Computed values

According to BEEF-vdW, delafossite PdCoO2(11-20) (R-3m) (8.4 Å slab) (remark: doubtful: it includes the strain energy of another functional's geometry) has a specific surface energy of 1.4 J m-2.
According to HSEsol+SOC, AgBi2O3F(010) (P21/m) (8.9 Å slab) (remark: doubtful: it includes the strain energy of another functional's geometry) has a specific surface energy of 0.4 J m-2.
According to r2SCAN+SOC, La2S3(010) (C2/m) (6.3 Å slab) (remark: doubtful: it includes the strain energy of another functional's geometry) has a specific surface energy of 0.5 J m-2.
At the BEEF-vdW level, KMnCl3(100) (P4/mbm) (6.9 Å slab) (remark: not the ground state; doubtful: it includes the strain energy of another functional's geometry) shows a specific surface energy of 0.2 J m-2.